bare TiSi<sub>2</sub> (001) substrate (C54 phase), surface Ti atom (bonded to 8 Si, and to F of the adsorbate; 0.1 Å above the adsorbate-free surface's top heavy atom; one of 3 alike) beside reacted TaF5 (split into F4Ta (on Si and Ti) and F (on Ti)), coverage 0.64 × 10¹⁴ cm⁻² by r2SCAN+rVV10 (remark: the thin slab distorts; the surface is metastable, as it has a lower form; other products may be lower) => shortest Ti-Si bond distance 2.60 angstrom, max. Ti-Si bond distance 2.95 angstrom, surface–adsorbate Ti–F bond length 2.04 angstrom